Simulation summary

Within DFT-PBEsol, tin at the bismuth position (12-fold site) in Ba₅Bi₂O₂ (P4/mmm, tetragonal) (site fraction 1/8) (remark: doubtful) is found to have a total magnetization of the cell of 0.231 μB and a largest local spin magnetic moment μ_spin of 0.090 μB.
Within SCAN+rVV10, a neutral barium self-interstitial in BaRhBiO₆ (P312, trigonal) (supercell of 27 atoms) is found to have a total magnetization of the cell of 4 μB and a largest local spin magnetic moment μ_spin of 0.747 μB.
Germanium at the tellurium position in zinc blende MgTe (site fraction 1/16) was studied in DFT-r2SCAN, where its total magnetization of the cell equals 2 μB and its largest local spin magnetic moment μ_spin equals 0.712 μB.
Within AM05, a neutral copper interstitial defect in Ba₃Hf₂MnO₉ (P3̄m1, trigonal) (supercell of 30 atoms) (remark: doubtful: the moment doesn't fit the electron count, so bands are partly filled on this k-mesh) is found to have a total magnetization of the cell of 6.85 μB and a largest local spin magnetic moment μ_spin of 3.373 μB.
Within DFT-PBEsol, a neutral manganese antisite on the aluminum site in Al₂MnWO₈ (Cmmm, orthorhombic) (supercell of 48 atoms) is found to have a total magnetization of the cell of 14.09 μB and a largest local spin magnetic moment μ_spin of 2.412 μB.
Within BEEF-vdW, chlorine at the oxygen position in ScOF (P4₁2₁2, tetragonal) (x_Cl = 12.5%) is found to have a total magnetization of the cell of 1 μB and a largest local spin magnetic moment μ_spin of 0.362 μB.
Within N12, a neutral silicon vacancy in SnGeSi₂O₈ (P2/m, monoclinic) (supercell of 48 atoms) is found to have a total magnetization of the cell of 4.003 μB and a largest local spin magnetic moment μ_spin of 0.626 μB.
Within DFT (LDA), a neutral Mn-on-Se antisite in H2MnSeO5 (C2/c) (36-atom cell) (remark: not the ground state) is found to have a total magnetization of the cell of 21 μB and a largest local spin magnetic moment μ_spin of 4.640 μB.
A neutral rubidium vacancy in Rb₂CaMgSb₂ (P4̄m2, tetragonal) (supercell of 24 atoms) was studied in PBEsol+D3(BJ) (remark: doubtful: the moment doesn't fit the electron count, so bands are partly filled on this k-mesh), where its total magnetization of the cell equals 0.679 μB and its largest local spin magnetic moment μ_spin equals 0.050 μB.
Within DFT-r2SCAN, selenium at the gallium position in InGaZnO₄ (R3m, rhombohedral) (site fraction 1/4) is found to have a total magnetization of the cell of 1 μB and a largest local spin magnetic moment μ_spin of 0.422 μB.
Within HSE06+D3(BJ), gallium at the vanadium position in MoVSe₄ (P3̄m1, trigonal) (site fraction 1/6) is found to have a total magnetization of the cell of 5.162 μB and a largest local spin magnetic moment μ_spin of 1.347 μB.
Ruthenium at the germanium position in orthorhombic CuGeO₃ (Pmma, orthorhombic) (x_Ru = 12.5%) was studied in DFT-r2SCAN (remark: not the ground state), where its total magnetization of the cell equals 8 μB and its largest local spin magnetic moment μ_spin equals 0.714 μB.
Within DFT-r2SCAN, selenium at the bromine position in AcOBr (P4/nmm, tetragonal) (x_Se = 6.25%) is found to have a total magnetization of the cell of 1 μB and a largest local spin magnetic moment μ_spin of 0.652 μB.
Gold at the titanium position in tetragonal SrTiO₃ (site fraction 1/8) was studied in DFT-PBEsol (remark: doubtful), where its total magnetization of the cell equals 0.111 μB and its largest local spin magnetic moment μ_spin equals 0.043 μB.
Within DD-RSH-CAM, a neutral tin antisite on the sodium site (site 2 of 2) in Na₂CdSnCl₆ (R3, rhombohedral) (supercell of 30 atoms) (remark: doubtful) is found to have a total magnetization of the cell of 1 μB.
Scandium at the magnesium position in MgNbOsGa (F4̄3m, cubic) (site fraction 1/8) was studied in MN15-L (remark: doubtful: the moment doesn't fit the electron count, so bands are partly filled on this k-mesh), where its total magnetization of the cell equals 0.778 μB and its largest local spin magnetic moment μ_spin equals 0.304 μB.